Calculated properties

| Compound | Symmetry | Case | Theory | Remark | Result |
|---|---|---|---|---|---|
| 5-atom Mo cluster on θ-TaN(0001) with a full layer of NH in the sites of the next N | - | putative global minimum, unreacted with the surface | r2SCAN+rVV10 | this method missed its lab check; a much lower form may have been missed; rests on an intact structure that is metastable against reacting with the surface; the program warned about an electronic state; the slab's magnetism may be an artefact; an idealized termination | −E_form per atom of the adsorbed cluster, relative to isolated adatoms (positive = stable) 0.62 eV; energy required to detach a single atom from the cluster onto the bare surface as an isolated adatom 0.47 eV; formation energy per atom relative to the bulk metal 2.61 eV; binding energy per atom relative to free atoms (positive = bound) 3.38 eV; E_3 + E_2 − EN (adsorbed clusters, N the total number of atoms) 1.32 eV |
| α-quartz SiO2 | - | K interstitial (K(i)) | DD-RSH-CAM | - | K–O nearest-neighbour bond length for charge +1 2.43 Å; K–O nearest-neighbour bond length for charge 0 2.41 Å |
| decomposition of chemisorbed or physisorbed CH3CNHCH3 to surface-bound CH3CNHCH2 and H on Ni/Si-terminated NiSi(111) | - | - | harmonic transition-state theory on RPBE//rev-vdW-DF2 | - | log10 of the forward rate coefficient in s⁻¹ at 200 °C -3.9; log10 of the forward rate coefficient in s⁻¹ at 300 °C -1.0; log10 of the forward rate coefficient in s⁻¹ at 400 °C 1.1; log10 of the backward rate constant in site⁻¹ s⁻¹ at 300 °C and unit coverages -3.1 |
| zinc-blende GeSi | F-43m, no. 216 | Hf at the Si position (Hf(Si)) | DFT (r2SCAN) | - | unpaired electron number in the q = +1 state 1; unpaired electron number in the q = 0 state 0.0; Hf local moment for q = +1 (PAW sphere) 0.13 μB |
| dissociative electron attachment to gas-phase AcOH yielding H⁻ and CH2C(O)OH | - | parent molecule: acetic acid | B2GP-PLYP-D3(BJ)//ωB97X-D3(BJ) | not checked against measurements | 0 K thermochemical limit for the reaction 3.60 eV |
| TiN(111) with a complete O monolayer at the would-be N positions and 1/3 ML of H bound to O | - | Hf atom (bonded to 4 F, and to O of the surface) of intact adsorbed HfF4, areal coverage of 1.08 per square nanometer | RPBE ΔSCF on r2SCAN+rVV10 geometries | its lab check passed, but had no case like this; an idealized termination; its calibration, in a metal, may not carry over; less sure for a transition metal in a compound | EB(Hf 4f7/2) (EF = 0, calibrated to one experimental line) 17.33 eV |
| In2O3 (Ia-3) with Si on 6.25% of the In sites (1.9×10²¹ cm⁻³) | - | periodic array of neutral dopants, site beside 6 O, at the undoped r2SCAN lattice, site symmetry -3, no spin-orbit coupling | TASK on r2SCAN geometries | not checked against measurements; another form is close in energy, and other methods may prefer it | Fermi energy measured from the bottom of the conduction band 1.579 eV |
| mono-H-terminated Si(111), one H per top-layer Si | - | etch step (*Si)2SiF2 + F2(g) → (*Si)SiF3 + *SiF (F2 breaking the Si-Si back bond; once the site has reacted with 1 HF), in-plane supercell area: 1.15 nm2 | r2SCAN+rVV10 | not checked against measurements | E_rxn at the lowest-energy site found, separated reactants → product -7.61 eV |